Pb3Mg (space group P-6m2) / GGA-PBE / incompressibility 38 GPa
HfTi4C2N3 (space group R3m), +0.5% biaxial strain in the (0001) plane / PET-OMat-S (machine-learned potential) / mean atomic volume 10.4 Å³/atom